Relaxed structures from a DFT study of these cases:
- a regular Si-Si bond with added 2 H near the interface of SiO2 on Si0.75Ge0.25(001) strained to Si
- a regular Si-Si bond near the interface of SiO2 on Si0.75Ge0.25(001) strained to Si

They can include metastable forms and reference structures, such as a clean host or a free molecule. Learned potentials proposed many of the starting structures, and made any amorphous part.

A periodic cell (Ge20H8O69Si113, charge +1, net moment 1 μB), relaxed in r2SCAN:
210
Lattice="10.8886 0 0 0 10.8886 0 0.5327 0.1803 30.2467" pbc="T T T"
O 8.327 2.713 0.247
O 2.811 8.202 0.151
Si 4.404 4.122 0.629
Si 1.654 7.106 0.581
Si 3.934 9.325 0.609
Si 1.273 1.275 0.698
Si 7.444 7.373 0.733
Si 9.132 9.107 0.714
Si 7.245 1.575 0.753
Si 9.449 3.779 0.821
Si 2.807 5.418 1.841
Si 5.574 8.197 1.925
Si 2.819 0.037 1.962
Si 8.312 5.523 1.952
Si 0.081 8.207 1.952
Si 5.673 2.771 2.053
Si 8.283 10.845 2.083
Si 0.044 2.603 2.172
Si 4.194 6.775 3.242
Si 4.204 1.399 3.31
Si 1.49 4.071 3.3
Si 1.458 9.55 3.324
Si 6.991 4.151 3.382
Si 9.688 6.805 3.356
Si 6.84 9.546 3.387
Si 9.601 1.275 3.5
Si 2.854 8.163 4.649
Si 2.855 2.752 4.698
Ge 0.123 5.404 4.747
Ge 5.517 5.443 4.738
Si 8.279 8.179 4.7
Si 8.293 2.748 4.774
Ge 0.107 10.81 4.833
Ge 5.491 10.901 4.777
Ge 1.499 1.387 6.133
Si 4.165 4.066 6.135
Ge 1.517 6.819 6.116
Ge 6.926 6.832 6.131
Si 4.138 9.491 6.124
Ge 6.909 1.397 6.161
Si 9.645 4.051 6.161
Si 9.589 9.468 6.175
Si 5.511 2.737 7.537
Si 2.844 5.426 7.538
Si 8.278 5.414 7.512
Si 10.98 8.135 7.522
Si 5.52 8.18 7.524
Si 2.819 10.858 7.522
Si 8.264 10.869 7.542
Si 10.989 2.711 7.55
Si 4.16 1.352 8.864
Si 9.608 1.356 8.9
Si 1.484 4.048 8.887
Si 6.901 4.073 8.869
Si 4.181 6.811 8.896
Si 9.624 6.774 8.867
Si 1.45 9.499 8.867
Si 6.891 9.515 8.891
Si 8.268 8.136 10.224
Si 2.85 2.708 10.266
Si 8.234 2.724 10.259
Ge 5.549 5.427 10.297
Ge 10.968 5.386 10.271
Si 2.819 8.18 10.26
Ge 10.958 10.832 10.285
Ge 5.489 10.872 10.285
Si 9.567 9.445 11.646
Ge 1.502 1.328 11.663
Ge 6.86 1.389 11.695
Si 4.183 4.045 11.673
Si 9.557 4.058 11.655
Ge 1.483 6.787 11.657
Ge 6.952 6.82 11.714
Si 4.135 9.506 11.693
Si 10.914 2.669 12.942
Si 2.868 5.413 13.041
Si 10.908 8.081 13.023
Si 8.172 10.774 12.991
Si 5.498 2.758 13.144
Si 8.298 5.422 13.134
Si 5.522 8.186 13.055
Si 2.812 10.835 13.133
Si 9.575 1.234 14.219
Si 1.363 4.063 14.225
Si 4.262 6.785 14.423
Si 1.402 9.362 14.365
Si 4.15 1.358 14.5
Si 6.921 4.106 14.511
Si 9.626 6.805 14.542
Si 6.837 9.512 14.481
Si 8.35 2.621 15.634
Si 2.82 2.941 15.626
H 3.743 4.113 15.639
Si 10.873 10.733 15.597
Si 2.83 8.082 15.738
Ge 11.104 5.397 15.827
Si 8.247 8.222 15.873
Ge 5.739 5.64 15.971
Ge 5.546 10.95 15.951
O 1.057 0.882 16.279
Si 10.011 3.612 16.918
Si 3.97 9.569 17.111
Si 9.384 9.804 17.142
Si 7.28 1.248 17.174
O 2.216 2.803 17.177
Si 1.899 6.474 17.186
Si 0.778 2.052 17.373
H 4.336 3.123 17.467
Si 4.436 4.586 17.595
Ge 6.989 7.109 17.589
O 8.341 10.976 17.696
O 3.059 5.474 17.796
H 3.005 10.447 17.833
H 9.558 3.997 18.26
O 6.795 2.27 18.361
O 1.167 7.237 18.422
O 10.045 9.025 18.43
Si 5.375 8.561 18.645
O 0.432 1.289 18.755
O 5.397 4.615 18.925
Si 10.733 7.753 19.188
Si 6.555 3.546 19.347
O 9.709 6.495 19.275
O 7.899 4.445 19.489
Si 8.16 6.061 19.524
O 5.924 9.895 19.456
O 4.74 7.577 19.793
Si 11.036 1.321 20.349
O 9.445 1.27 20.717
O 6.083 2.939 20.744
O 11.191 8.25 20.652
O 0.808 2.691 20.852
Si 5.71 10.425 20.983
O 0.818 10.873 20.99
O 4.682 0.774 21.141
O 7.841 6.478 21.072
O 3.417 3.055 21.173
Si 4.615 7.696 21.408
Si 4.812 2.34 21.537
O 7.141 10.939 21.49
O 1.706 5.03 21.599
Si 11.046 9.533 21.627
Si 1.933 3.415 21.747
Si 8.681 0.331 21.816
O 3.085 7.363 21.8
O 5.086 9.191 21.833
O 9.461 9.802 21.851
O 5.54 6.636 22.188
Si 7.054 6.165 22.463
Si 2.375 6.133 22.574
O 7.056 4.595 22.898
O 0.853 9.225 23.044
O 5.213 2.596 23.087
O 1.695 2.849 23.238
O 8.753 1.036 23.261
O 3.503 5.301 23.383
O 1.328 6.716 23.649
O 7.658 7.039 23.682
Si 6.252 3.565 23.876
H 2.143 3.244 23.993
Si 0.679 8.094 24.186
O 10.019 7.804 24.458
Si 8.113 1.242 24.722
O 7.244 2.608 24.72
O 5.406 4.461 24.93
Si 3.957 5.166 24.914
Si 8.603 7.277 24.97
O 7.21 10.828 25.128
O 1.365 8.594 25.546
O 2.807 4.211 25.556
O 4.031 6.618 25.601
O 9.344 1.439 25.753
O 8.76 5.86 25.76
O 5.473 8.85 25.947
O 8.007 8.419 25.962
H 2.792 10.631 26.044
Si 6.909 9.596 26.148
O 0.765 2.715 26.359
Si 4.559 7.712 26.67
Si 2.146 9.467 26.658
Si 2.036 3.59 26.83
Si 10.17 2.26 26.861
O 9.37 3.634 27.212
Si 8.967 5.209 27.225
O 3.281 8.48 27.306
O 3.085 2.635 27.602
O 6.929 10.236 27.644
O 5.243 4.193 27.663
O 1.608 4.817 27.784
O 5.406 6.879 27.788
O 1.097 9.988 27.782
O 5.356 1.483 27.97
O 7.585 5.359 28.045
O 10.154 6.054 27.967
O 10.368 1.233 28.111
Si 4.543 2.848 28.254
Si 6.008 5.473 28.328
Si 6.142 0.269 28.707
Si 0.574 5.549 28.777
Si 11.018 10.793 28.789
O 9.898 9.771 29.391
O 1.381 6.752 29.499
H 7.691 7.32 29.547
O 5.097 10.221 29.527
O 7.205 0.965 29.701
O 4.405 3.131 29.849
O 10.941 4.465 29.855
O 5.767 5.38 29.942
H 2.331 2.4 29.958
O 0.938 0.338 30.121

A periodic cell (Ge20H8O69Si113), relaxed in r2SCAN:
210
Lattice="10.8886 0 0 0 10.8886 0 0.5327 0.1803 30.2467" pbc="T T T"
O 2.842 8.238 0.119
O 8.35 2.754 0.245
Si 1.68 7.155 0.58
Si 3.961 9.362 0.597
Si 1.312 1.319 0.701
Si 4.442 4.149 0.67
Si 7.496 7.413 0.747
Si 9.183 9.136 0.744
Si 7.281 1.609 0.77
Si 9.46 3.821 0.841
Si 2.841 5.461 1.828
Si 2.866 0.078 1.949
Si 5.616 8.247 1.901
Si 8.355 5.564 1.964
Si 0.141 8.25 1.964
Si 5.73 2.808 2.071
Si 8.34 10.891 2.079
Si 0.086 2.653 2.16
Si 4.252 6.817 3.228
Si 4.261 1.429 3.304
Si 1.545 4.108 3.293
Si 1.524 9.594 3.331
Si 7.053 4.19 3.399
Si 9.754 6.837 3.352
Si 6.896 9.584 3.37
Si 9.667 1.312 3.501
Si 2.93 8.208 4.629
Si 2.927 2.794 4.671
Ge 0.195 5.444 4.732
Ge 5.587 5.497 4.721
Si 8.35 8.223 4.661
Ge 5.563 0.052 4.755
Si 8.372 2.79 4.763
Ge 0.183 10.862 4.823
Ge 1.59 1.433 6.121
Ge 6.989 1.432 6.138
Si 4.249 4.107 6.107
Ge 1.599 6.858 6.093
Ge 7.021 6.883 6.109
Si 4.225 9.53 6.109
Si 9.664 9.498 6.142
Si 9.733 4.09 6.15
Si 0.204 2.763 7.523
Si 5.608 2.79 7.495
Si 2.937 5.466 7.493
Si 8.384 5.471 7.48
Si 0.173 8.177 7.477
Si 5.628 8.234 7.489
Si 2.921 10.908 7.491
Si 8.355 10.903 7.495
Si 4.263 1.416 8.832
Si 9.713 1.382 8.84
Si 7.018 4.119 8.822
Si 4.292 6.848 8.831
Si 1.543 9.534 8.812
Si 1.598 4.095 8.866
Si 9.742 6.814 8.854
Si 6.997 9.567 8.872
Ge 5.612 0.076 10.237
Si 2.959 2.754 10.246
Si 8.376 2.772 10.178
Ge 5.649 5.462 10.22
Si 2.931 8.214 10.165
Si 8.38 8.18 10.187
Ge 0.183 10.879 10.216
Ge 0.231 5.444 10.253
Ge 1.6 1.357 11.63
Ge 7.001 1.494 11.642
Si 9.741 4.043 11.591
Si 4.313 4.099 11.641
Ge 1.678 6.829 11.639
Ge 7.047 6.835 11.638
Si 9.71 9.493 11.586
Si 4.208 9.585 11.567
Si 11.115 8.165 12.941
Si 5.593 8.275 12.867
Si 8.357 10.899 12.88
Si 11.102 2.714 12.971
Si 8.439 5.393 12.974
Si 5.648 2.859 13.118
Si 3.077 5.469 13.066
Si 2.918 10.866 13.072
Si 9.726 1.282 14.241
Si 6.955 9.597 14.202
Si 1.627 4.059 14.292
Si 9.805 6.778 14.275
Si 4.279 1.402 14.398
Si 4.454 6.944 14.391
Si 1.539 9.427 14.399
Si 7.107 4.191 14.502
Si 8.127 7.954 15.366
Si 10.745 10.53 15.606
Si 8.405 2.591 15.668
Ge 11.125 5.364 15.703
Ge 6.453 6.283 15.684
Si 2.975 2.795 15.764
Si 2.908 8.058 15.779
Ge 5.628 10.89 15.756
H 4.718 5.27 16.174
Si 10.097 3.578 16.897
Si 9.126 9.383 16.898
O 0.394 0.358 16.983
Si 4.021 9.672 17.035
Si 7.305 1.051 17.083
O 2.199 2.127 17.069
Si 4.029 4.358 17.071
Si 1.798 6.419 17.139
Si 0.666 1.854 17.519
O 8.252 10.654 17.487
H 3.05 10.67 17.554
O 2.83 5.277 17.743
O 5.102 3.691 18.091
Ge 6.351 6.798 18.096
H 9.641 4.032 18.219
O 9.818 8.698 18.207
O 1.018 7.067 18.41
O 6.883 1.824 18.463
H 5.174 5.971 18.64
Si 5.172 8.719 18.787
O 0.479 1.736 19.107
Si 6.307 3.214 19.069
Si 10.51 7.522 19.079
O 9.495 6.25 19.152
O 7.536 4.271 19.263
Si 7.96 5.838 19.53
O 5.918 9.895 19.663
O 4.227 7.934 19.883
O 5.657 2.987 20.515
O 10.884 8.107 20.536
Si 10.861 1.317 20.563
O 9.24 1.185 20.751
O 0.576 10.733 20.93
O 7.878 6.175 21.123
O 4.491 0.724 21.168
Si 5.577 10.422 21.164
O 3.105 2.93 21.265
Si 4.569 2.307 21.491
O 0.475 2.517 21.495
Si 4.409 7.757 21.482
Si 10.799 9.376 21.53
O 9.22 9.669 21.798
O 6.946 11.014 21.766
Si 8.54 0.249 21.889
O 1.526 4.921 21.908
O 5.484 6.64 21.948
O 2.943 7.302 21.973
O 4.954 9.192 22.033
Si 1.745 3.301 22.082
Si 6.926 6.084 22.427
Si 2.289 6.059 22.768
O 6.861 4.533 22.881
O 0.669 9.041 22.912
O 5.1 2.549 23.003
O 8.855 0.885 23.337
O 3.523 5.273 23.463
O 1.797 2.776 23.6
O 7.479 6.96 23.679
Si 6.142 3.452 23.846
O 1.306 6.67 23.891
Si 0.537 8.063 24.188
H 2.252 3.272 24.287
O 9.874 7.735 24.396
O 7.198 2.5 24.6
Si 8.129 1.187 24.74
Si 8.469 7.208 24.942
O 5.348 4.276 24.993
Si 3.982 5.122 24.994
O 7.222 10.786 25.161
O 1.149 8.75 25.502
O 4.167 6.588 25.616
O 2.776 4.266 25.658
O 8.688 5.807 25.739
O 9.315 1.489 25.796
O 7.899 8.34 25.961
O 5.402 8.919 26.042
H 2.799 10.604 25.99
Si 6.882 9.583 26.196
O 0.739 2.767 26.48
Si 2.068 9.493 26.607
Si 4.518 7.726 26.71
Si 10.131 2.294 26.926
Si 2.03 3.619 26.935
Si 8.939 5.235 27.233
O 3.138 8.408 27.213
O 9.304 3.653 27.266
O 3.112 2.657 27.649
O 5.239 4.261 27.7
O 6.97 10.253 27.674
O 1.101 10.075 27.767
O 1.652 4.862 27.879
O 10.17 6.078 27.907
O 5.346 6.944 27.878
O 5.415 1.538 27.962
O 7.57 5.458 28.057
O 10.316 1.254 28.16
Si 4.58 2.886 28.284
Si 5.998 5.54 28.379
Si 6.173 0.308 28.718
Si 0.563 5.615 28.796
Si 11.024 10.831 28.814
O 9.941 9.775 29.408
O 1.344 6.834 29.514
O 5.096 10.268 29.499
H 7.772 7.357 29.555
O 7.227 0.991 29.723
O 4.467 3.148 29.879
O 10.91 4.533 29.853
H 2.367 2.434 29.952
O 5.803 5.417 29.988
O 0.966 0.386 30.124

A periodic cell (Ge20H8O69Si113, charge +1, net moment 1 μB), relaxed in r2SCAN:
210
Lattice="10.8886 0 0 0 10.8886 0 0.5327 0.1803 30.2467" pbc="T T T"
O 2.824 8.225 0.144
O 8.324 2.74 0.243
Si 4.387 4.109 0.628
Si 1.673 7.128 0.592
Si 3.946 9.344 0.614
Si 1.273 1.279 0.674
Si 7.446 7.391 0.746
Si 9.145 9.098 0.732
Si 7.256 1.586 0.75
Si 9.436 3.798 0.857
Si 2.812 5.432 1.83
Si 2.829 0.067 1.944
Si 5.58 8.224 1.925
Si 5.67 2.771 2.037
Si 8.305 5.545 1.96
Si 0.096 8.217 1.955
Si 8.299 10.864 2.064
Si 0.051 2.613 2.159
Si 4.196 6.8 3.234
Si 4.204 1.422 3.308
Si 1.49 4.094 3.29
Si 1.463 9.585 3.314
Si 6.976 4.173 3.372
Si 9.69 6.828 3.356
Si 6.848 9.581 3.377
Si 9.607 1.294 3.495
Si 2.86 8.201 4.619
Si 2.864 2.789 4.678
Si 8.299 2.782 4.741
Ge 0.128 5.433 4.73
Ge 5.518 5.475 4.716
Si 8.289 8.22 4.676
Ge 5.5 0.046 4.76
Ge 0.117 10.845 4.815
Ge 1.501 1.434 6.114
Ge 6.914 1.445 6.137
Si 4.169 4.111 6.12
Si 9.64 4.092 6.141
Ge 1.517 6.868 6.089
Ge 6.927 6.879 6.099
Si 4.139 9.531 6.102
Si 9.594 9.511 6.156
Si 5.528 2.795 7.505
Si 10.994 2.765 7.516
Si 2.847 5.482 7.497
Si 8.28 5.474 7.47
Si 5.529 8.229 7.484
Si 10.986 8.188 7.489
Si 2.826 10.91 7.483
Si 8.275 10.925 7.503
Si 4.161 1.419 8.819
Si 6.918 4.139 8.843
Si 9.621 6.836 8.831
Si 1.456 9.556 8.835
Si 6.896 9.578 8.847
Si 9.613 1.416 8.87
Si 1.484 4.116 8.851
Si 4.185 6.866 8.854
Ge 5.5 0.064 10.214
Si 2.856 2.779 10.212
Si 8.266 2.807 10.223
Ge 5.546 5.488 10.246
Ge 10.967 5.456 10.219
Si 2.832 8.237 10.207
Si 8.274 8.212 10.173
Ge 10.972 10.905 10.239
Ge 1.507 1.418 11.623
Ge 6.851 1.489 11.624
Si 4.178 4.114 11.633
Si 9.608 4.122 11.642
Ge 1.475 6.859 11.603
Ge 6.943 6.893 11.647
Si 9.57 9.535 11.593
Si 4.143 9.596 11.614
Si 8.19 10.914 12.898
Si 10.983 2.761 12.966
Si 2.848 5.475 12.985
Si 8.296 5.496 13.042
Si 10.932 8.186 12.953
Si 5.53 8.295 12.962
Si 5.489 2.829 13.101
Si 2.826 10.92 13.054
Si 9.57 1.347 14.193
Si 1.455 4.129 14.322
Si 4.174 6.935 14.275
Si 1.393 9.509 14.304
Si 6.854 9.653 14.35
Si 6.939 4.169 14.431
Si 9.638 6.878 14.409
Si 4.173 1.391 14.472
Si 8.365 2.728 15.642
Si 8.352 8.415 15.641
Si 10.91 10.896 15.566
Ge 5.74 5.834 15.691
Si 2.786 8.218 15.664
Si 2.745 2.766 15.765
Ge 11.034 5.484 15.774
Ge 5.585 0.114 15.908
H 3.977 3.731 16.115
O 1.05 1.172 16.193
Si 9.989 3.742 16.993
Si 7.309 1.305 17.148
Si 1.753 6.648 17.067
Ge 6.929 7.335 17.144
Si 3.967 9.654 17.055
Si 9.438 9.895 17.095
Si 4.309 4.863 17.211
O 2.291 2.792 17.382
Si 0.764 2.168 17.481
O 8.372 0.146 17.644
O 2.945 5.621 17.598
H 3.016 10.556 17.773
H 9.448 4.156 18.298
O 6.891 2.259 18.414
O 5.01 4.111 18.434
O 1.052 7.275 18.388
O 9.96 9.041 18.396
Si 5.394 8.585 18.523
O 0.373 1.244 18.743
Si 6.357 3.577 19.196
Si 10.626 7.776 19.182
O 7.454 4.776 19.298
O 9.584 6.529 19.315
O 6.021 9.863 19.352
O 4.812 7.535 19.643
H 7.28 7.274 19.79
Si 8.147 6.112 19.965
Si 11.005 1.318 20.353
O 11.123 8.276 20.632
O 9.422 1.288 20.73
O 5.893 3.131 20.657
O 0.771 2.71 20.795
O 4.718 0.751 20.932
Si 5.756 10.403 20.87
O 0.789 10.881 21.012
O 3.33 2.931 21.265
Si 4.771 7.617 21.277
O 7.136 10.972 21.441
Si 4.779 2.283 21.477
O 1.758 5.023 21.578
O 8.31 5.884 21.56
Si 11.006 9.537 21.641
O 3.256 7.272 21.715
O 5.173 9.135 21.701
Si 8.658 0.356 21.832
Si 1.863 3.403 21.764
O 5.798 6.562 21.938
O 9.426 9.821 21.875
Si 2.48 6.114 22.532
Si 7.121 5.966 22.668
O 5.26 2.347 23.018
O 0.811 9.2 23.048
O 1.503 2.892 23.246
O 6.881 4.464 23.189
O 8.703 1.071 23.27
O 3.599 5.28 23.356
O 1.445 6.74 23.592
O 7.534 6.955 23.875
H 1.823 3.344 24.035
Si 6.101 3.316 24.012
Si 0.669 8.036 24.166
O 10.014 7.648 24.382
Si 8.116 1.147 24.772
O 7.112 2.409 24.874
Si 3.874 5.071 24.928
O 5.109 4.052 25.044
Si 8.629 7.182 25.049
O 7.327 10.655 25.116
O 2.547 4.336 25.506
O 4.161 6.502 25.6
O 1.294 8.534 25.554
O 9.362 1.409 25.762
O 8.813 5.752 25.794
O 5.554 8.757 25.959
H 2.784 10.539 25.985
O 8.112 8.327 26.08
Si 6.985 9.495 26.201
O 0.753 2.683 26.422
Si 2.143 9.392 26.637
Si 4.612 7.635 26.67
Si 2.013 3.594 26.844
Si 10.164 2.207 26.91
O 3.293 8.39 27.232
O 9.357 3.567 27.292
Si 9.012 5.154 27.284
O 3.186 2.674 27.452
O 5.364 4.184 27.683
O 6.957 10.216 27.654
O 5.439 6.858 27.833
O 1.143 9.941 27.789
O 1.666 4.754 27.9
O 10.225 6.015 27.949
O 5.383 1.474 27.964
O 10.368 1.153 28.125
O 7.653 5.387 28.116
Si 4.593 2.859 28.22
Si 6.071 5.469 28.384
Si 6.166 0.264 28.71
Si 0.615 5.547 28.826
Si 11.047 10.728 28.803
O 9.93 9.705 29.392
O 1.406 6.78 29.5
O 5.113 10.223 29.519
H 7.698 7.356 29.555
O 7.232 0.968 29.69
O 4.371 3.157 29.804
H 2.292 2.379 29.885
O 10.943 4.505 29.912
O 5.798 5.37 29.984
O 0.958 0.297 30.13

A periodic cell (Ge20H8O69Si113), relaxed in r2SCAN:
210
Lattice="10.8886 0 0 0 10.8886 0 0.5327 0.1803 30.2467" pbc="T T T"
O 2.823 8.231 0.139
O 8.32 2.745 0.241
Si 4.389 4.107 0.619
Si 1.676 7.132 0.591
Si 3.946 9.349 0.612
Si 1.272 1.284 0.668
Si 7.255 1.588 0.749
Si 7.443 7.397 0.747
Si 9.147 9.099 0.731
Si 9.428 3.803 0.865
Si 2.813 5.433 1.823
Si 2.825 0.071 1.941
Si 5.577 8.23 1.926
Si 5.665 2.771 2.034
Si 8.297 5.549 1.964
Si 0.096 8.218 1.955
Si 8.298 10.867 2.062
Si 0.046 2.612 2.158
Si 4.191 6.804 3.232
Si 4.199 1.426 3.308
Si 1.487 4.098 3.286
Si 1.459 9.589 3.314
Si 6.967 4.176 3.373
Si 9.686 6.833 3.357
Si 6.845 9.588 3.377
Si 9.602 1.297 3.497
Si 2.855 8.205 4.619
Si 2.859 2.795 4.677
Si 8.292 2.787 4.742
Ge 0.125 5.437 4.729
Ge 5.511 5.481 4.718
Si 8.285 8.227 4.676
Ge 5.497 0.051 4.761
Ge 0.112 10.85 4.816
Ge 1.495 1.442 6.114
Ge 6.907 1.453 6.141
Si 4.161 4.119 6.122
Si 9.634 4.099 6.14
Ge 1.511 6.875 6.092
Ge 6.921 6.888 6.099
Si 4.133 9.537 6.103
Si 9.587 9.518 6.159
Si 5.521 2.804 7.508
Si 10.987 2.772 7.517
Si 2.84 5.489 7.502
Si 8.274 5.483 7.468
Si 5.523 8.237 7.486
Si 10.978 8.195 7.492
Si 2.82 10.918 7.482
Si 8.268 10.932 7.508
Si 4.152 1.428 8.82
Si 6.913 4.152 8.843
Si 9.611 6.843 8.834
Si 1.448 9.568 8.835
Si 9.606 1.425 8.873
Si 1.474 4.124 8.854
Si 4.179 6.875 8.858
Si 6.887 9.585 8.852
Ge 5.49 0.076 10.218
Si 2.847 2.788 10.216
Si 8.26 2.821 10.224
Ge 10.956 5.462 10.224
Si 2.823 8.25 10.205
Si 8.265 8.219 10.179
Ge 10.966 10.915 10.244
Ge 5.543 5.5 10.252
Ge 1.498 1.43 11.632
Ge 6.846 1.506 11.62
Si 4.171 4.123 11.635
Ge 1.464 6.871 11.598
Si 9.561 9.546 11.597
Si 4.13 9.61 11.616
Si 9.598 4.131 11.655
Ge 6.936 6.904 11.66
Si 8.175 10.926 12.894
Si 10.974 2.768 12.983
Si 2.844 5.497 12.976
Si 10.918 8.189 12.954
Si 5.513 8.313 12.962
Si 5.487 2.842 13.103
Si 8.29 5.505 13.061
Si 2.812 10.93 13.065
Si 9.554 1.347 14.205
Si 1.451 4.158 14.318
Si 4.175 6.938 14.278
Si 1.376 9.511 14.307
Si 6.852 9.664 14.346
Si 9.61 6.917 14.427
Si 4.168 1.404 14.475
Si 6.909 4.195 14.45
Si 8.347 2.743 15.643
Si 10.868 10.862 15.58
Ge 5.79 5.932 15.698
Si 2.793 8.235 15.657
Si 8.253 8.385 15.672
Si 2.798 2.844 15.754
Ge 11.024 5.508 15.774
Ge 5.575 0.114 15.908
H 4.011 3.785 16.112
O 1.015 1.113 16.212
Si 9.99 3.748 16.978
Si 1.763 6.663 17.061
Si 4.021 9.601 17.079
Si 9.382 9.852 17.087
Si 7.301 1.307 17.15
Si 4.364 4.949 17.214
O 2.288 2.787 17.345
Ge 7.191 7.081 17.329
Si 0.763 2.159 17.449
O 8.368 0.153 17.646
O 2.959 5.638 17.598
H 3.076 10.491 17.824
H 9.457 4.157 18.289
O 6.883 2.259 18.422
O 5.059 4.174 18.43
O 1.061 7.289 18.383
O 9.921 9.005 18.395
Si 5.535 8.496 18.453
O 0.383 1.278 18.75
Si 6.367 3.578 19.218
Si 10.638 7.775 19.192
O 6.064 9.825 19.321
O 7.5 4.715 19.432
O 9.66 6.498 19.429
O 4.874 7.493 19.608
Si 8.186 6.099 20.01
H 7.347 7.293 19.956
Si 10.983 1.349 20.346
O 5.831 3.103 20.648
O 11.172 8.327 20.618
O 9.397 1.297 20.709
O 0.717 2.747 20.816
Si 5.763 10.369 20.82
O 4.701 0.705 20.902
O 0.778 10.933 21.036
Si 4.808 7.588 21.229
O 3.283 2.862 21.294
O 7.117 10.975 21.43
Si 4.745 2.229 21.463
O 1.777 5.024 21.557
O 8.347 5.849 21.621
Si 11.007 9.57 21.631
O 3.286 7.258 21.674
O 5.2 9.104 21.672
Si 8.639 0.356 21.805
Si 1.835 3.406 21.771
O 5.805 6.531 21.941
O 9.42 9.828 21.852
Si 2.496 6.123 22.499
Si 7.124 5.936 22.676
O 5.243 2.297 23.005
O 0.79 9.23 23.054
O 6.85 4.439 23.205
O 8.693 1.064 23.252
O 1.454 2.939 23.266
O 3.593 5.281 23.351
O 1.455 6.764 23.549
O 7.51 6.924 23.901
Si 6.069 3.275 23.998
H 1.782 3.406 24.042
Si 0.661 8.038 24.141
O 10.009 7.633 24.364
Si 8.114 1.139 24.753
O 7.085 2.378 24.871
Si 3.869 5.061 24.916
O 5.061 3.993 25.035
Si 8.63 7.165 25.042
O 7.351 10.636 25.117
O 2.524 4.372 25.516
O 1.282 8.514 25.544
O 4.198 6.482 25.593
O 9.364 1.424 25.739
O 8.834 5.738 25.792
O 5.565 8.753 25.965
H 2.781 10.517 25.968
O 8.123 8.308 26.086
Si 7.002 9.482 26.202
O 0.759 2.682 26.427
Si 2.14 9.37 26.62
Si 4.623 7.623 26.66
Si 2.017 3.598 26.844
Si 10.165 2.202 26.897
O 3.293 8.368 27.211
O 9.362 3.559 27.3
Si 9.026 5.149 27.282
O 3.206 2.679 27.426
O 5.394 4.178 27.673
O 6.969 10.208 27.655
O 5.446 6.854 27.835
O 1.147 9.924 27.78
O 1.678 4.732 27.931
O 10.243 6.008 27.941
O 5.391 1.468 27.953
O 10.365 1.134 28.101
O 7.671 5.396 28.117
Si 4.609 2.859 28.203
Si 6.087 5.467 28.381
Si 6.173 0.26 28.705
Si 0.622 5.544 28.833
Si 11.053 10.719 28.79
O 9.938 9.7 29.389
O 1.411 6.784 29.496
O 5.116 10.224 29.515
H 7.692 7.365 29.557
O 7.235 0.97 29.685
O 4.377 3.16 29.785
H 2.295 2.39 29.887
O 10.936 4.519 29.926
O 5.808 5.364 29.979
O 0.967 0.304 30.108
